{"formula": "α-quartz SiO2(0001) at an F density of 9.7 per nm²", "case": "etch step (*O)2SiF2 + CF3(g) → (*O)SiF2(CF3) + *O• (CF3• breaking the Si-O back bond, from the Si side), 1.44 nm² cell", "xc": "transition-state theory on ωB97M-V//r2SCAN+rVV10 with a CCSD(T) cluster correction", "remark": "this method missed its lab check on barriers; semilocal DFT tends to lower or remove radicals' barriers", "log10 of the rate in s⁻¹ at which a free site reacts over the barrier with the gas at 1 Torr, 25 °C": -48.6, "log10 of the rate in s⁻¹ at which a free site reacts over the barrier with the gas at 1 Torr, 250 °C": -27.1, "log10 of the rate in s⁻¹ at which a free site reacts over the barrier with the gas at 1 Torr, 600 °C": -15.5, "log10 of the first-order rate constant in s⁻¹ for reaction of the adsorbed reactant at 25 °C": -40.3}